Relaxed structures from a DFT study of the reaction N2H4(g) + Cl* → N2H3* + HCl(g) (exchange with a surface group; the molecule's H atom bonds to the surface group's Cl atom, and the rest of the molecule stays on the surface) at a surface Ga atom on otherwise clean GaN(10-10)

They can include metastable forms and reference structures, such as a clean host or a free molecule. Learned potentials proposed many of the starting structures, and made any amorphous part.

A slab (Ga48H20N50), relaxed in r2SCAN+rVV10 with the first 48 atoms held:
118
Lattice="12.7076 0 0 0 10.3482 0 0 0 22.5" pbc="T T F"
H 0 4.658 6
H 3.177 4.658 6
H 6.354 4.658 6
H 9.531 4.658 6
H 0 9.832 6
H 3.177 9.832 6
H 6.354 9.832 6
H 9.531 9.832 6
H 0 2.281 6.529
H 3.177 2.281 6.529
H 6.354 2.281 6.529
H 9.531 2.281 6.529
H 0 7.455 6.529
H 3.177 7.455 6.529
H 6.354 7.455 6.529
H 9.531 7.455 6.529
Ga 0 0 7.483
Ga 3.177 0 7.483
Ga 6.354 0 7.483
Ga 9.531 0 7.483
N 0 1.949 7.483
N 3.177 1.949 7.483
N 6.354 1.949 7.483
N 9.531 1.949 7.483
Ga 0 5.174 7.483
Ga 3.177 5.174 7.483
Ga 6.354 5.174 7.483
Ga 9.531 5.174 7.483
N 0 7.123 7.483
N 3.177 7.123 7.483
N 6.354 7.123 7.483
N 9.531 7.123 7.483
Ga 1.589 2.587 8.4
Ga 4.765 2.587 8.4
Ga 7.942 2.587 8.4
Ga 11.119 2.587 8.4
N 1.589 4.536 8.4
N 4.765 4.536 8.4
N 7.942 4.536 8.4
N 11.119 4.536 8.4
Ga 1.589 7.761 8.4
Ga 4.765 7.761 8.4
Ga 7.942 7.761 8.4
Ga 11.119 7.761 8.4
N 1.589 9.71 8.4
N 4.765 9.71 8.4
N 7.942 9.71 8.4
N 11.119 9.71 8.4
N 1.581 1.926 10.204
N 4.77 1.924 10.204
N 7.929 1.933 10.237
N 11.129 1.93 10.235
Ga 1.58 5.128 10.241
Ga 4.767 5.138 10.231
Ga 7.943 5.125 10.247
N 1.584 7.093 10.217
N 4.773 7.098 10.218
N 7.942 7.094 10.223
N 11.121 7.095 10.222
Ga 1.582 10.318 10.237
Ga 4.767 10.315 10.237
Ga 7.945 10.316 10.247
Ga 11.124 5.125 10.253
Ga 11.124 10.314 10.25
Ga 3.176 2.583 11.096
Ga 9.531 2.583 11.114
N 3.188 4.528 11.145
Ga 0 7.761 11.11
Ga 3.174 7.754 11.088
Ga 6.358 7.771 11.1
Ga 9.534 7.761 11.106
N 3.174 9.681 11.134
Ga 0.027 2.58 11.153
Ga 6.321 2.567 11.153
N 0.004 4.52 11.173
N 6.34 4.513 11.17
N 9.528 4.521 11.172
N 0.006 9.699 11.175
N 6.354 9.704 11.167
N 9.532 9.697 11.168
N 3.167 1.918 12.866
N 0.036 1.916 13.05
N 9.528 1.909 13.012
Ga 3.116 5.117 13.014
Ga 6.382 5.124 13.033
N 0.009 7.075 13.001
N 3.179 7.071 12.984
N 6.35 7.072 12.999
N 9.532 7.077 13
Ga 3.174 10.335 13.01
N 6.31 1.925 13.053
Ga 0.029 5.111 13.103
Ga 9.538 5.127 13.097
Ga 0.009 10.322 13.1
Ga 6.356 10.324 13.09
Ga 9.536 10.309 13.094
Ga 7.926 2.717 13.644
Ga 11.136 2.72 13.643
Ga 1.596 7.905 13.628
Ga 4.759 7.921 13.593
Ga 7.944 7.9 13.629
Ga 11.127 7.896 13.632
Ga 1.669 2.657 13.84
Ga 4.66 2.518 13.918
N 1.607 4.511 13.916
N 4.756 4.477 13.858
N 7.934 4.516 13.903
N 11.126 4.515 13.899
N 1.614 9.7 13.91
N 4.749 9.703 13.873
N 7.94 9.689 13.896
N 11.126 9.686 13.901
H 4.727 4.756 14.839
H 2.281 0.833 15.478
N 2.489 1.837 15.573
N 3.936 2.095 15.663
H 4.342 1.243 16.04
H 2.066 2.178 16.431

A slab (ClGa48H21N50), relaxed in r2SCAN+rVV10 with the first 48 atoms held:
120
Lattice="12.7076 0 0 0 10.3482 0 0 0 22.5" pbc="T T F"
H 0 4.658 6
H 3.177 4.658 6
H 6.354 4.658 6
H 9.531 4.658 6
H 0 9.832 6
H 3.177 9.832 6
H 6.354 9.832 6
H 9.531 9.832 6
H 0 2.281 6.529
H 3.177 2.281 6.529
H 6.354 2.281 6.529
H 9.531 2.281 6.529
H 0 7.455 6.529
H 3.177 7.455 6.529
H 6.354 7.455 6.529
H 9.531 7.455 6.529
Ga 0 0 7.483
Ga 3.177 0 7.483
Ga 6.354 0 7.483
Ga 9.531 0 7.483
N 0 1.949 7.483
N 3.177 1.949 7.483
N 6.354 1.949 7.483
N 9.531 1.949 7.483
Ga 0 5.174 7.483
Ga 3.177 5.174 7.483
Ga 6.354 5.174 7.483
Ga 9.531 5.174 7.483
N 0 7.123 7.483
N 3.177 7.123 7.483
N 6.354 7.123 7.483
N 9.531 7.123 7.483
Ga 1.589 2.587 8.4
Ga 4.765 2.587 8.4
Ga 7.942 2.587 8.4
Ga 11.119 2.587 8.4
N 1.589 4.536 8.4
N 4.765 4.536 8.4
N 7.942 4.536 8.4
N 11.119 4.536 8.4
Ga 1.589 7.761 8.4
Ga 4.765 7.761 8.4
Ga 7.942 7.761 8.4
Ga 11.119 7.761 8.4
N 1.589 9.71 8.4
N 4.765 9.71 8.4
N 7.942 9.71 8.4
N 11.119 9.71 8.4
N 1.587 1.935 10.24
N 4.773 1.927 10.225
N 7.934 1.931 10.205
N 11.126 1.927 10.209
Ga 1.582 5.122 10.248
Ga 4.768 5.133 10.237
Ga 7.943 5.126 10.241
Ga 11.121 5.127 10.248
N 1.588 7.093 10.223
N 4.764 7.1 10.223
N 7.936 7.091 10.216
N 11.126 7.093 10.217
Ga 1.584 10.32 10.249
Ga 4.767 10.315 10.248
Ga 7.938 10.325 10.23
Ga 11.126 10.319 10.234
Ga 3.197 2.567 11.143
Ga 9.527 2.599 11.095
Ga 12.689 2.582 11.148
Ga 9.531 7.737 11.092
Ga 3.173 7.773 11.098
Ga 6.358 7.768 11.098
Ga 12.706 7.759 11.11
N 9.531 9.671 11.124
Ga 6.36 2.568 11.155
N 0 4.521 11.177
N 3.189 4.514 11.164
N 6.344 4.516 11.163
N 9.529 4.537 11.158
N 3.173 9.705 11.167
N 6.365 9.7 11.167
N 12.7 9.698 11.178
N 9.527 1.908 12.876
N 3.199 1.928 13.027
N 6.374 1.931 13.009
Ga 3.131 5.129 13.023
Ga 6.43 5.114 13.028
N 3.174 7.072 12.993
N 6.367 7.073 12.996
N 9.529 7.084 12.992
N 12.696 7.078 13.007
Ga 9.531 10.322 12.969
N 12.678 1.916 13.052
Ga 9.531 5.112 13.095
Ga 12.674 5.11 13.107
Ga 3.171 10.326 13.097
Ga 6.362 10.339 13.081
Ga 12.702 10.322 13.096
Ga 1.583 7.898 13.629
Ga 4.769 7.907 13.592
Ga 7.949 7.912 13.627
Ga 11.11 7.909 13.632
Ga 1.586 2.715 13.651
Ga 7.992 2.659 13.788
Ga 11.038 2.666 13.793
Ga 4.801 2.56 13.924
N 1.589 4.518 13.899
N 4.77 4.508 13.852
N 7.947 4.504 13.917
N 11.103 4.503 13.924
N 1.582 9.687 13.9
N 4.773 9.684 13.858
N 7.97 9.714 13.913
N 11.086 9.713 13.922
H 4.776 4.785 14.834
H 8.396 0.665 15.3
H 10.522 0.665 15.343
N 8.722 1.638 15.512
N 10.194 1.635 15.546
Cl 5.028 2.119 16.071
H 8.354 1.934 16.411
H 10.501 1.911 16.473

A slab (ClGa48H21N50), relaxed in r2SCAN+rVV10 with the first 48 atoms held:
120
Lattice="12.7076 0 0 0 10.3482 0 0 0 22.5" pbc="T T F"
H 0 4.658 6
H 3.177 4.658 6
H 6.354 4.658 6
H 9.531 4.658 6
H 0 9.832 6
H 3.177 9.832 6
H 6.354 9.832 6
H 9.531 9.832 6
H 0 2.281 6.529
H 3.177 2.281 6.529
H 6.354 2.281 6.529
H 9.531 2.281 6.529
H 0 7.455 6.529
H 3.177 7.455 6.529
H 6.354 7.455 6.529
H 9.531 7.455 6.529
Ga 0 0 7.483
Ga 3.177 0 7.483
Ga 6.354 0 7.483
Ga 9.531 0 7.483
N 0 1.949 7.483
N 3.177 1.949 7.483
N 6.354 1.949 7.483
N 9.531 1.949 7.483
Ga 0 5.174 7.483
Ga 3.177 5.174 7.483
Ga 6.354 5.174 7.483
Ga 9.531 5.174 7.483
N 0 7.123 7.483
N 3.177 7.123 7.483
N 6.354 7.123 7.483
N 9.531 7.123 7.483
Ga 1.589 2.587 8.4
Ga 4.765 2.587 8.4
Ga 7.942 2.587 8.4
Ga 11.119 2.587 8.4
N 1.589 4.536 8.4
N 4.765 4.536 8.4
N 7.942 4.536 8.4
N 11.119 4.536 8.4
Ga 1.589 7.761 8.4
Ga 4.765 7.761 8.4
Ga 7.942 7.761 8.4
Ga 11.119 7.761 8.4
N 1.589 9.71 8.4
N 4.765 9.71 8.4
N 7.942 9.71 8.4
N 11.119 9.71 8.4
N 1.596 1.93 10.224
N 4.773 1.927 10.218
N 7.935 1.929 10.218
N 11.115 1.93 10.222
Ga 1.586 5.128 10.244
Ga 4.769 5.135 10.235
Ga 7.944 5.126 10.243
Ga 11.117 5.128 10.25
N 1.588 7.095 10.222
N 4.764 7.099 10.221
N 7.941 7.093 10.218
N 11.121 7.095 10.22
Ga 1.585 10.315 10.245
Ga 4.766 10.316 10.243
Ga 7.943 10.32 10.236
Ga 11.119 10.316 10.242
Ga 0.002 2.585 11.106
Ga 3.199 2.568 11.131
Ga 9.511 2.588 11.127
Ga 3.174 7.773 11.098
Ga 6.357 7.765 11.097
Ga 9.531 7.751 11.104
Ga 12.705 7.761 11.108
Ga 6.353 2.571 11.158
N 0.002 4.523 11.171
N 3.189 4.515 11.159
N 6.344 4.518 11.16
N 9.527 4.528 11.168
N 3.174 9.703 11.16
N 6.361 9.696 11.154
N 9.528 9.688 11.153
N 12.703 9.697 11.167
N 0.007 1.908 13.001
N 3.192 1.924 12.999
N 6.351 1.93 12.998
N 9.522 1.913 12.975
Ga 3.136 5.133 13.018
Ga 6.426 5.114 13.027
N 3.174 7.073 12.991
N 6.36 7.068 12.99
N 9.53 7.079 12.999
N 12.701 7.081 13.004
Ga 9.534 10.321 13.043
Ga 9.51 5.115 13.099
Ga 12.699 5.129 13.099
Ga 3.171 10.325 13.087
Ga 6.353 10.335 13.056
Ga 12.703 10.312 13.091
Ga 1.601 2.718 13.643
Ga 11.108 2.716 13.613
Ga 1.587 7.902 13.633
Ga 4.769 7.907 13.594
Ga 7.942 7.9 13.63
Ga 11.113 7.909 13.638
N 4.769 4.505 13.847
N 4.771 9.685 13.849
Ga 4.777 2.556 13.908
Ga 7.94 2.652 13.86
N 1.595 4.518 13.896
N 7.939 4.507 13.924
N 11.112 4.507 13.9
N 1.586 9.69 13.889
N 7.944 9.698 13.9
N 11.104 9.705 13.909
H 4.768 4.776 14.831
H 7.925 0.653 15.316
N 8.085 1.639 15.616
H 9.968 0.992 15.853
Cl 4.799 2.12 16.064
H 9.756 2.595 16.197
N 9.357 1.665 16.317
H 7.351 1.876 16.281

A slab (ClGa48H21N50), relaxed in r2SCAN+rVV10 with the first 48 atoms held:
120
Lattice="12.7076 0 0 0 10.3482 0 0 0 22.5" pbc="T T F"
H 0 4.658 6
H 3.177 4.658 6
H 6.354 4.658 6
H 9.531 4.658 6
H 0 9.832 6
H 3.177 9.832 6
H 6.354 9.832 6
H 9.531 9.832 6
H 0 2.281 6.529
H 3.177 2.281 6.529
H 6.354 2.281 6.529
H 9.531 2.281 6.529
H 0 7.455 6.529
H 3.177 7.455 6.529
H 6.354 7.455 6.529
H 9.531 7.455 6.529
Ga 0 0 7.483
Ga 3.177 0 7.483
Ga 6.354 0 7.483
Ga 9.531 0 7.483
N 0 1.949 7.483
N 3.177 1.949 7.483
N 6.354 1.949 7.483
N 9.531 1.949 7.483
Ga 0 5.174 7.483
Ga 3.177 5.174 7.483
Ga 6.354 5.174 7.483
Ga 9.531 5.174 7.483
N 0 7.123 7.483
N 3.177 7.123 7.483
N 6.354 7.123 7.483
N 9.531 7.123 7.483
Ga 1.589 2.587 8.4
Ga 4.765 2.587 8.4
Ga 7.942 2.587 8.4
Ga 11.119 2.587 8.4
N 1.589 4.536 8.4
N 4.765 4.536 8.4
N 7.942 4.536 8.4
N 11.119 4.536 8.4
Ga 1.589 7.761 8.4
Ga 4.765 7.761 8.4
Ga 7.942 7.761 8.4
Ga 11.119 7.761 8.4
N 1.589 9.71 8.4
N 4.765 9.71 8.4
N 7.942 9.71 8.4
N 11.119 9.71 8.4
N 1.592 1.927 10.225
N 4.758 1.929 10.201
N 7.954 1.929 10.21
N 11.123 1.935 10.246
Ga 1.581 5.123 10.247
Ga 4.759 5.138 10.228
Ga 7.952 5.128 10.241
N 1.588 7.095 10.223
N 4.761 7.097 10.216
N 7.947 7.093 10.219
N 11.116 7.094 10.222
Ga 4.753 10.324 10.228
Ga 7.957 10.32 10.23
Ga 11.119 5.119 10.256
Ga 1.583 10.315 10.251
Ga 11.122 10.321 10.253
Ga 3.176 2.569 11.146
Ga 6.352 2.589 11.078
Ga 9.523 2.582 11.149
Ga 6.354 7.746 11.081
Ga 3.173 7.769 11.097
Ga 9.534 7.758 11.11
Ga 12.703 7.765 11.11
N 6.355 9.676 11.117
Ga 0.027 2.575 11.173
N 0 4.515 11.165
N 3.194 4.516 11.154
N 6.341 4.534 11.157
N 9.521 4.521 11.18
N 3.186 9.7 11.168
N 9.523 9.698 11.179
N 12.704 9.702 11.175
N 6.358 1.918 12.869
N 3.189 1.932 12.986
Ga 3.114 5.114 13.015
Ga 6.411 5.131 13.023
N 3.203 7.07 12.992
N 6.347 7.087 12.998
N 9.514 7.077 13.009
N 12.696 7.064 12.987
Ga 6.363 10.322 12.953
N 0.042 1.922 13.063
N 9.503 1.916 13.055
Ga 0.009 5.106 13.091
Ga 9.51 5.109 13.112
Ga 0.005 10.325 13.119
Ga 3.155 10.342 13.084
Ga 9.535 10.323 13.097
Ga 1.584 7.864 13.619
Ga 4.762 7.942 13.601
Ga 7.939 7.916 13.631
Ga 11.121 7.891 13.632
Ga 11.133 2.712 13.662
Ga 4.798 2.543 13.776
Ga 7.875 2.666 13.79
N 1.596 4.538 13.89
N 4.772 4.468 13.874
N 7.915 4.507 13.935
N 11.112 4.511 13.895
N 1.597 9.647 13.864
N 4.794 9.738 13.901
N 7.907 9.719 13.919
N 11.111 9.681 13.905
Ga 1.641 2.676 13.963
H 4.751 4.765 14.85
H 5.205 0.638 15.272
H 7.334 0.647 15.311
N 5.532 1.615 15.499
N 7.005 1.615 15.54
Cl 2.207 2 16.029
H 5.141 1.895 16.394
H 7.305 1.86 16.479

A slab (Ga48H20N50), relaxed in r2SCAN+rVV10 with the first 48 atoms held:
118
Lattice="12.7076 0 0 0 10.3482 0 0 0 22.5" pbc="T T F"
H 0 4.658 6
H 3.177 4.658 6
H 6.354 4.658 6
H 9.531 4.658 6
H 0 9.832 6
H 3.177 9.832 6
H 6.354 9.832 6
H 9.531 9.832 6
H 0 2.281 6.529
H 3.177 2.281 6.529
H 6.354 2.281 6.529
H 9.531 2.281 6.529
H 0 7.455 6.529
H 3.177 7.455 6.529
H 6.354 7.455 6.529
H 9.531 7.455 6.529
Ga 0 0 7.483
Ga 3.177 0 7.483
Ga 6.354 0 7.483
Ga 9.531 0 7.483
N 0 1.949 7.483
N 3.177 1.949 7.483
N 6.354 1.949 7.483
N 9.531 1.949 7.483
Ga 0 5.174 7.483
Ga 3.177 5.174 7.483
Ga 6.354 5.174 7.483
Ga 9.531 5.174 7.483
N 0 7.123 7.483
N 3.177 7.123 7.483
N 6.354 7.123 7.483
N 9.531 7.123 7.483
Ga 1.589 2.587 8.4
Ga 4.765 2.587 8.4
Ga 7.942 2.587 8.4
Ga 11.119 2.587 8.4
N 1.589 4.536 8.4
N 4.765 4.536 8.4
N 7.942 4.536 8.4
N 11.119 4.536 8.4
Ga 1.589 7.761 8.4
Ga 4.765 7.761 8.4
Ga 7.942 7.761 8.4
Ga 11.119 7.761 8.4
N 1.589 9.71 8.4
N 4.765 9.71 8.4
N 7.942 9.71 8.4
N 11.119 9.71 8.4
N 1.584 1.925 10.207
N 4.77 1.926 10.206
N 7.937 1.932 10.233
N 11.137 1.932 10.237
Ga 1.577 5.127 10.242
Ga 4.764 5.138 10.23
Ga 7.945 5.127 10.246
N 1.583 7.093 10.218
N 4.772 7.097 10.217
N 7.939 7.095 10.224
N 11.118 7.094 10.22
Ga 1.578 10.316 10.238
Ga 4.766 10.318 10.234
Ga 7.946 10.315 10.246
Ga 11.124 5.124 10.252
Ga 11.125 10.317 10.25
Ga 3.169 2.579 11.108
Ga 6.331 2.571 11.133
Ga 9.542 2.583 11.114
N 3.19 4.525 11.145
Ga 3.173 7.755 11.087
Ga 6.354 7.769 11.099
Ga 9.534 7.761 11.106
Ga 12.704 7.767 11.11
N 3.179 9.682 11.128
Ga 0.037 2.577 11.174
N 0.001 4.516 11.167
N 6.338 4.516 11.173
N 9.525 4.522 11.172
N 0.001 9.703 11.173
N 6.351 9.702 11.167
N 9.53 9.698 11.167
N 3.174 1.917 12.887
N 6.337 1.924 13.031
N 9.541 1.91 13.011
Ga 3.098 5.118 13.008
Ga 6.383 5.131 13.032
N 3.191 7.07 12.981
N 6.34 7.079 13.007
N 9.527 7.078 12.999
N 12.703 7.07 12.989
Ga 3.153 10.331 13.003
N 0.059 1.922 13.07
Ga 0.02 5.11 13.094
Ga 9.538 5.129 13.097
Ga 0.011 10.329 13.115
Ga 6.358 10.321 13.08
Ga 9.537 10.31 13.093
Ga 7.948 2.723 13.634
Ga 1.587 7.884 13.618
Ga 4.751 7.94 13.601
Ga 7.944 7.903 13.63
Ga 11.126 7.898 13.631
Ga 11.155 2.716 13.655
Ga 4.696 2.531 13.84
N 1.593 4.526 13.9
N 4.75 4.471 13.879
N 7.928 4.52 13.908
N 11.12 4.513 13.897
N 1.611 9.672 13.869
N 4.744 9.728 13.891
N 7.937 9.693 13.896
N 11.122 9.687 13.899
Ga 1.688 2.647 13.951
H 4.729 4.793 14.847
H 3.917 0.801 15.447
N 3.885 1.82 15.577
N 2.462 2.204 15.713
H 2.496 3.122 16.156
H 4.343 1.992 16.468
